Q: What does r²SCAN+U give for MoMn2MgO6 (#33)?
A: The energy relative to competing phases is 29 meV per atom.

Task: estimate the r²SCAN result for Rb4Ti2NH2OF15 (P1).
Answer: energy relative to competing phases 19 meV per atom